HCO adsorbed on Ru(0001) precovered with 2.5 acac per nm², 1.59 nm² cell, acac: acetylacetonate by optB88-vdW//rev-vdW-DF2 (remark: the same calculation in rev-vdW-DF2 missed its lab check on clean surfaces; an adsorbed state may be short-lived; the clean surface's cell may differ in width) => weakening of adsorption relative to the clean surface (positive if weaker) -0.11 eV